Computed values

When the gas-phase dissociative electron attachment e⁻ + RhFCl2 → RhFCl⁻ + Cl is calculated with ωB97M-V//ωB97X-D3(BJ) (remark: not checked against measurements), the reaction threshold energy from thermochemistry at 0 K is -1.07 eV.
When the gas-phase dissociative ionization e⁻ + RhCp(CO)(SMe2) → RhCp(SMe2) + CO⁺ + 2 e⁻ is calculated with r2SCAN-D4//ωB97X-D3(BJ) (remark: not checked against measurements; a ground state's spin is unsure), the reaction threshold energy from thermochemistry at 0 K is 16.51 eV.